When Co substituting for Si at the Σ11 (113)[1-10] symmetric tilt grain boundary in fluorite CoSi2 (2.13 solute atoms per nm²) is calculated with r2SCAN + Landauer transport (remark: this method missed its lab check on pure metals' clean boundaries; what a magnetic solute adds depends strongly on the functional; the functionals differ on the solute's moment; may not be converged), the AR_↑ is 2.94 fΩ m² and the spin-down channel area-specific resistance is 3.21 fΩ m².